| formula | system | theory | remark | C_Q (e²qQ/h) of ⁷¹Ga [MHz] |
|---|---|---|---|---|
| amorphous InGaZnO4 quenched at 270 K/ps | Ga atom (bonded to 4 O; 3.61 Å from the defect) at an O vacancy holding two H (charge +2; as one H on metal and a hydroxyl; the missing O was bonded to 2 In and 2 Ga; nearest metals Ga at 1.8 Å, In at 2.0 Å, Ga at 2.4 Å, In at 2.6 Å and In at 3.7 Å) | LAK on r2SCAN geometries | such values missed their lab check; a learned potential made the glass | 18.2 |